DFT results

YCoOs (Imma, no. 74) | r²SCAN | largest atomic moment 1.64 μB | magnetisation 0.00 T | size of the spin polarisation at Fermi level 0.00 % | lead of parallel spins over the best other order -42 meV per magnetic atom
FeB-type YPt | GGA-PBEsol | magnetic moment 0.00 μB per atom
ThRh2In2 (P4/nmm, no. 129) | r²SCAN | density 10.34 g/cm³ | energy above competing phases 178 meV/atom | cohesive energy 4.88 eV/atom | states at Fermi level 0.77 per eV per atom
Mn2ScO5 (Cmcm) | r²SCAN | calculated band gap 0.00 eV
KGaTe2 (I-42d, no. 122) | r2SCAN+rVV10 | density 4.29 g/cm³ | energy above competing phases 51 meV/atom | cohesive energy 3.01 eV/atom
Ba2LaCu2TaO8 (P4/mmm) | r²SCAN | density 7.41 g/cm³ | energy above competing phases -21 meV/atom | cohesive energy 5.97 eV/atom
Ag2CdGeTe2S2 (C2, no. 5), V_Ag⁰ | r2SCAN+rVV10 with the RPA's correction | energy of a vacancy of Ag with the RPA's correction 0.60 eV
Mg2NbN3 (C2/c) | G0W0@r2SCAN (with r2SCAN's spin-orbit coupling added) | calculated least direct gap by G0W0 with spin-orbit coupling 3.24 eV | calculated excess of the least direct gap over the band gap by G0W0 with spin-orbit coupling 0.66 eV
Ag2CdGeTe3Se (Cm, no. 8) | HSE06+D3 | calculated least direct gap 0.74 eV | calculated band gap with spin-orbit coupling 0.57 eV | density 6.15 g/cm³ | energy above competing phases 47 meV/atom
AgCdInSe3 (Cm, no. 8) | r2SCAN+rVV10 | calculated band gap 0.16 eV
MnV2O5 (Cmcm, no. 63) | r2SCAN+U | volume 11.4 Å³ per atom
Ta2W5Mo5 (C2/m, no. 12) | r²SCAN | density 15.16 g/cm³ | energy above competing phases 27 meV/atom | cohesive energy 7.07 eV/atom | states at Fermi level 0.42 per eV per atom
K2Ga4O7 (P21/c, no. 14) | r2SCAN+rVV10 | electron effective mass 0.36 electron masses
Pb3O2Br2 (Pnma, no. 62) | derived from HSE06, and from the study of self-trapping (r2SCAN+rVV10, with the carrier's self-interaction removed) | calculated band gap less the depth of the self-trapped hole's level 2.04 eV
PbSn4Te5 (R-3m, no. 166) | r2SCAN+rVV10 | formation energy -0.32 eV per atom
AgZnGaS3 (I-42d), elements: metals | HSE | energy of the cheapest swap of two unlike atoms 0.16 eV
defect chalcopyrite cadmium indium selenide | the study of doping limits (r2SCAN+rVV10, against HSE06's band edges) | n-type doping limit below the conduction-band bottom -0.26 eV | p-type doping limit above the valence-band top 0.81 eV | lower doping limit -0.26 eV
Y2Zr2N3 (C2/m) | r²SCAN | surface energy of the lowest termination of the easiest face 1.30 J/m² | work function of the lowest termination of the easiest face 2.94 eV
Ra3SiO5 (I4/mcm, no. 140) | r²SCAN | formation energy -3.02 eV per atom
Zr4Ti3 (P63/m, no. 176) | r²SCAN | bulk modulus 101 GPa
Fe4Ga13 (C2/m) | r²SCAN | largest atomic moment 1.97 μB | magnetisation 0.00 T | size of the spin polarisation at Fermi level 0.00 %
NaBi5Nb4O18 (Cm, no. 8) | G0W0@r2SCAN | calculated band gap by G0W0 4.22 eV; vs measured: Na0.5Bi2.5Nb2O9 (alloy, Aurivillius, Cmc21): optical gap 3.46 eV (ceramic, 298 K, Tauc-Lorentz gap, spectroscopic ellipsometry)
Zr2PdGa3 (Cm, no. 8), (001) surface | RPBE (remark: on the second side of (001), next to Ga, Pd and Zr) | barrier to splitting gaseous N2 in RPBE 0.86 eV | barrier to splitting adsorbed N2 in RPBE 1.28 eV | transition-state energy for splitting N2 in RPBE 0.858 eV | energy of N2's fragments side by side in RPBE -0.33 eV
Sr2SnO4 (strontium orthostannate) (P42/ncm, no. 138) | r2SCAN+rVV10 | density 5.77 g/cm³ | energy above competing phases -9 meV/atom | cohesive energy 5.40 eV/atom
Ca3MoO6 (R-3, no. 148), O_i | the study of a defect in HSE06 (with r2SCAN's lattice and size correction) | peak of the defect's emission, by HSE06 0.95 eV | defect's classical barrier to capture, by HSE06 0.15 eV
Zr36GaGe17N18 (P-6m2, no. 187) | r²SCAN | volume 15.9 Å³ per atom
Sc3Ga5O12 (P-1, no. 2) | r²SCAN | shear modulus 72 GPa | Young's modulus 188 GPa
ZrTi2C2 (R-3m, no. 166), ion: Ni, by: interstitial, directions: 1 | r2SCAN (on a learned potential's structures, which DFT didn't relax again where its forces were small, with any size correction from that potential's own relaxations) | migration barrier for interstitial Ni along the easiest path 1.84 eV
La2Mg2Sb3 (R-3m, no. 166) | r2SCAN+rVV10 | mean surface energy of the equilibrium shape 0.68 J/m² | flatness of the equilibrium shape 1.142 | elongation of the equilibrium shape 1 | formation energy of a 5 nm particle -0.897 eV per atom
PbPt2O4 (P-1, no. 2) | r²SCAN | bulk modulus 105 GPa
BaSi3O4 (P-62c, no. 190) | HSE | calculated band gap 2.20 eV
Yb2Si2O7 (C2/m) | r²SCAN (remark: the magnetic order is undecided) | largest atomic moment 0.95 μB | magnetisation 0.00 T